[PBE0-D3(BJ)] gaseous Si(OSiMe3)4: coordination bond length Si-O, central atom to ligand = 1.616 Å, q_IAO of the central Si = 1.80 e, Bader charge of the central Si atom = 3.30 e
[B3LYP-D4/C-PCM] TS2 for Si–O bond cleavage in Si(OH)F2-OSiH3 (SiO2 cluster model) by aqueous H2PO4⁻, 3 further explicit waters, etchant at 1 mol/L, associative path; at this point: Si-O breaks and H transfer: length of the Si–O bond to the leaving group = 1.901 Å, imaginary frequency magnitude = 474 cm⁻¹